Computed values

With MS2, we obtain for ordered Ga0.5In0.5N (Pmn21) (Pm order with 50% unlike pairs) (remark: doubtful: it includes the strain energy of another functional's geometry) an energy relative to the P3m1 ordering of -22.88 meV/atom.

With SevenNet-l3i5 (machine-learned potential), we obtain for BaPbTiSnO6 (Ama2) a G_Hill of 31.28 GPa, a VRH Young's modulus of 77.49 GPa, a Γ-point frequency of the computational cell's topmost phonon branch of 777.1 cm-1, an energy relative to the Imm2 ordering of 1.573 meV/atom, a Poisson's ratio (Hill) of 0.239 and a longitudinal sound speed in the polycrystalline material of 3.762 km s⁻¹.

With PBE+D3(BJ), we obtain for MoReS4 (P-3m1) a cell parameter a of 3.147 Å, a unit-cell parameter c of 23.85 Å, a D_calc of 6.663 g cm⁻³ and an average distance from each atom to its closest neighbor of 2.395 Å.

Calculations on Li2ScAsS4 (C2/m) with GW (G0W0@PBE) yield a calculated Eg (direct) of 2.903 eV.

Calculations on NbW3S7Se (Pm) (+2% biaxial strain in the (001) plane) with LDA (remark: doubtful: the average over energy may be far from the value at the Fermi level itself, and can even change the other way) yield a mean density of states in a window of roughly ±0.4 eV centred on EF of 0.228 states/eV per atom.

With r²SCAN, we obtain for zinc silicon nitride (ZnSiN2) (P3m1) (at 5 GPa) an average volume per atom of 10.2 Å³ per atom.

With PBEsol, we obtain for B2 rhodium aluminide an average volume per atom of 13.1 Å³ per atom.

With PBE+U, we obtain for Eu3Pd3Bi4 (I-43d) a formation energy from the elements of -0.63 eV/atom.

With r²SCAN, we obtain for MoRu2Al (Fm-3m) a mean density of states in a window of roughly ±0.2 eV centred on EF of 0.934 states/eV per atom, an average Fermi velocity of 2.492 10⁵ m/s, a G_Hill of 91.67 GPa, a VRH Young's modulus of 246.0 GPa, a stiffness matrix element C11 of 342.5 GPa and a stiffness matrix element C12 of 218.1 GPa.

In the lab, Ta2B (I4/mcm) shows a density of 15.21 g/cm³ (tetragonal, theoretical density) and a = 5.78, c = 4.86 Å (CuAl2 type (C16)). Calculations on ditantalum boride (Ta2B) (I4/mcm) with PBEsol yield a D_calc of 15.41 g cm⁻³, an average distance from each atom to its closest neighbor of 2.450 Å, a cell parameter a of 5.755 Å, a unit-cell parameter c of 4.850 Å and a B-site bond length averaged over the 10 nearest neighbours of 2.455 Å.

Calculations on WSSe (P3m1) (+0.75% uniaxial strain along [11-20]) with GFN1-xTB (tight binding) yield a hole effective mass (harmonic mean over directions) of 0.810 m_0, an E_strained − E_unstrained of 0.570 meV/atom and a stress along the uniaxial loading direction (positive for tension) of 1.357 GPa.

With SCAN, we obtain for Li2ZrF6 (P-31m) (+0.5% biaxial strain in the (0001) plane) an E_strained − E_unstrained of -0.101 meV/atom and an average of the two in-plane principal stresses (tension taken as positive) of 0.484 GPa.

Calculations on potassium dichloroargentate (KAgCl2) (Cm) with PBEsol yield a direction-averaged optical dielectric constant of 2.827 and a mean long-wavelength refractive index of 1.681.

As measured, AgMg (Pm-3m) has a C44 of 51.7 GPa (beta', single crystal, 77 K). With r²SCAN, we obtain for B2 AgMg (Pm-3m) a stiffness matrix element C44 of 55.01 GPa, a Poisson's ratio (Hill) of 0.302, a longitudinal sound speed in the polycrystalline material of 4.340 km s⁻¹, an aggregate shear-wave velocity VS of 2.312 km s⁻¹ and a Debye temperature derived from elastic moduli of 293.6 K.

Experimentally, unstrained K2NaAlF6 (elpasolite, Fm-3m) has a refractive index of 1.376 (at 589 nm). With PBE+D3(BJ), we obtain for K2NaAlF6 (Fm-3m) (+1.5% biaxial strain in the (111) plane) a direction-averaged optical dielectric constant of 1.955, a mean long-wavelength refractive index of 1.398 and an extraordinary minus ordinary refractive index of 0.000.

Calculations on AuAlO3 (C2/c) with PBE yield a D_calc of 7.562 g cm⁻³, an average distance from each atom to its closest neighbor of 1.945 Å, a cell parameter a of 4.001 Å, a lattice constant b of 10.49 Å, a unit-cell parameter c of 5.865 Å and a ∠(a, c) of the conventional cell of 104.0 degrees.